Simulation summary

Calculations on Mo-for-Al substitution at the Σ5 (310)[001] symmetric tilt grain boundary in NiAl of CsCl type (solute concentration at the boundary of 1 atom/0.78 nm²) with PBEsol (remark: not checked against measurements) yield a segregation energy from a substitutional site in bulk NiAl (negative if bound) (most stable site) of -0.39 eV.